First-principles data

According to rev-vdW-DF2, CHCCCHCO on Rh(100) has a smallest bond length between C of the adsorbate and Rh of the surface of 1.98 Å, a smallest bond length between O of the adsorbate and Rh of the surface of 2.33 Å, an intramolecular C–H bond length of the adsorbed species of 1.10 Å, a length of the longest C-C bond within the adsorbed species of 1.45 Å and an intramolecular C–O bond length of the adsorbed species of 1.31 Å.